First-principles data

r2SCAN meta-GGA run on (001)-oriented ZnBa2Si2O7 surface (C2/c), outermost layer half a plane of ZnO, subsurface O, from the bulk band edges finished: E_vac − E_CBM = 2.17 eV
r2SCAN meta-GGA run on (010)-oriented TaLi5O5 surface (C2/m), outermost layer TaLi5O5, subsurface TaLi5O5, from the bulk band edges finished: E_vac − E_CBM = 1.47 eV
r2SCAN+rVV10 run on (001)-oriented C12H10N2O4SZn surface (C2/c), outermost layer O, subsurface O and ZnS, from the bulk band edges finished: E_vac − E_CBM = 5.13 eV
HSE06 hybrid DFT run on SmH3 (P-3c1), (10-11) surface, ending in 2 H over H and Sm, from the bulk band edges (remark: 4f levels left out) finished: E_vac − E_CBM = 3.89 eV
HSE06 hybrid DFT run on (011)-oriented Mn4Sr7O12 surface (P21/c), outermost layer half a plane of O, subsurface O, from the bulk band edges finished: E_vac − E_CBM = 1.19 eV
r2SCAN+rVV10 run on FeC6H2O4N2·2H2O (P-1), (110) surface, ending in O over 2 H, from the bulk band edges finished: E_vac − E_CBM = 4.90 eV
r2SCAN+U run on MgNiO2 (I41/amd), (100) surface, ending in MgNiO2 over MgNiO2, from the bulk band edges finished: E_vac − E_CBM = 1.39 eV
r2SCAN+rVV10 run on (021)-oriented CdTmCsTe3 surface (Cmcm), outermost layer half a plane of Tm, subsurface Te, from the bulk band edges (remark: 4f levels left out) finished: E_vac − E_CBM = 2.23 eV